DFT results

amorphous InGaZnO4 of low density (5.24 g/cm³), Ga atom (bonded to 4 O; 3.73 Å from the defect) at an O vacancy (charge 0; the missing O was bonded to 2 Ga and 2 Zn; nearest metals Ga at 1.5 Å, Ga at 1.6 Å, Zn at 2.5 Å, Zn at 3.3 Å and Zn at 3.6 Å) by LAK on r²SCAN geometries (remark: such values missed their lab check; a learned potential made the glass) => gallium-71 quadrupolar coupling C_Q -11.4 MHz